Crystal & Space group & System & Method & Remark & Surface energy [J/m²] \\
\hline
Ta$_{2}$VC$_{3}$ (tantalum vanadium carbide) & Immm & (001)-oriented surface, 18.5 Å thin film & PET-OMat-S (machine-learned potential) & - & 2.94 \\
TaW & Pm-3m & (110) surface, 6.9 Å film & LDA & doubtful: it includes the strain energy of another functional's geometry & 3.38 \\
NbW$_{3}$ intermetallic & Cmmm & (010)-oriented surface, 9.0 Å thin film & WC & doubtful: it includes the strain energy of another functional's geometry & 3.35 \\
TiNbRu$_{2}$ intermetallic & P4/mmm & (110)-oriented surface, 4.4 Å thin film & PBE & - & 2.13 \\